{"formula": "p(2×1)-O/Mo(110) (0.5 ML, threefold hollow)", "case": "surface Mo atom (bonded to 2 O and 10 Mo, and to Cl of the adsorbate; 1.2 Å below the adsorbate-free surface's top heavy atom; one of 2 alike) beside reacted HfCl4 (split into Cl3Hf (on Mo and O) and Cl (on Mo)), surface concentration Γ = 0.89 nm⁻²", "xc": "PBEsol ΔSCF on r2SCAN+rVV10 geometries", "remark": "its lab check passed, but had no case like this; other products may be lower", "core-level Mo 3d5/2 binding energy (from the Fermi level, calibrated to one measured line) [eV]": 228.26, "core-level Mo 3d5/2 binding-energy shift (relative to the substrate's own line) [eV]": 0.36}